Simulation summary

fluorinated monoclinic HfO2(-111) surface (18.3 F/nm²), surface F atom (bonded to Hf, and to Al of the adsorbate; 0.4 Å below the adsorbate-free surface's top heavy atom) beside reacted AlMe3 (split into CH3Al (on F) and C2H6 (with no bond to the surface)), adsorbed at an areal density of 0.76/nm²
functional: r²SCAN on r²SCAN+rVV10 geometries
remark: the surface is metastable, as it has a lower form; other products may be lower
Bader charge of F (ground state): -0.84 e

an extra F atom in amorphous Mo2C, in one cell, at the highest saddle of the easiest endless path, with nearby atoms Mo 2.04, Mo 2.12, Mo 2.28, C 2.30, Mo 2.50, Mo 2.58 Å away
functional: DFT (r2SCAN)
remark: a learned potential made the glass
Bader charge of F: -0.81 e
rough partial volume of F: 7.8 Å³
largest displacement of a host atom (one of Mo): 0.41 Å

AlN(0001) with its top Al layer fully capped by NH2 and NH3 in a 3:1 ratio, F atom (bonded to Al of the surface; accepting an H bond from N) of reacted XeF2 (split into Xe (with no bond to the surface), F (with no bond to the surface) and F (on Al)), adsorbed at an areal density of 1.00/nm²
functional: r²SCAN on r²SCAN+rVV10 geometries
remark: the slab has an unscreened polarization field; other products may be lower
Bader charge of F (ground state): -0.88 e
Bader charge of F (with the core hole, counting its charge): -0.05 e
adsorbate's gain of Bader electrons with the core hole (which overstates the charge transfer): 0.13

anatase TiO2 [I4_1/amd], N at the O position paired with F at the O position (N_O–F_O), charge 0, atom: F with 3 Ti at 2.03 to 2.23 Å, 1 O at 2.47 Å and 1 N at 2.53 Å, part of the defect
functional: DFT (r2SCAN)
Bader charge of F (ground state): -0.78 e

bare RuAl (110) substrate, F atom (bonded to Al and Ru of the surface; one of 2 alike) of reacted SF6 (split into F3S (on Ru), 2 × F (on Al and Ru) and F (on Al)), adsorbed at an areal density of 1.00/nm²
functional: r²SCAN on r²SCAN+rVV10 geometries
remark: other products may be lower
Bader charge of F (ground state): -0.83 e
Bader charge of F (with the core hole, counting its charge): -0.09 e
adsorbate's gain of Bader electrons with the core hole (which overstates the charge transfer): 0.34
range of the initial-state F 1s shifts over the like atoms (highest less lowest): 0.06 eV

clean Ru(0001) surface, F atom (bonded to 3 Ru of the surface) of the adsorbed product of the step MoF6 → MoF5* + F*, adsorbed at an areal density of 0.99/nm²
functional: r²SCAN on r²SCAN+rVV10 geometries
remark: the product may have lower forms
Bader charge of F (ground state): -0.65 e
Bader charge of F (with the core hole, counting its charge): -0.04 e
adsorbate's gain of Bader electrons with the core hole (which overstates the charge transfer): 0.45

InGaZnO4 [P2/m], F interstitial defect paired with a F interstitial defect (F_i–F_i), Ga and Zn ordered in rows, charge -2, on the O site with 2 Ga at 1.90 Å and 2 Zn at 1.99 to 2.34 Å, atom: F with 2 Ga at 1.91 to 1.96 Å, 1 Zn at 2.23 Å and 3 O at 2.41 to 2.46 Å, part of the defect
functional: DFT (r2SCAN)
Bader charge of F (ground state): -0.80 e

Mo(110), with half a layer of O in threefold hollows (2×1), F atom (bonded to Hf; one of 2 alike) of intact adsorbed HfF4, coverage 0.89 per nm²
functional: r²SCAN on r²SCAN+rVV10 geometries
Bader charge of F (ground state): -0.67 e
Bader charge of F (with the core hole, counting its charge): 0.05 e
adsorbate's gain of Bader electrons with the core hole (which overstates the charge transfer): 0.33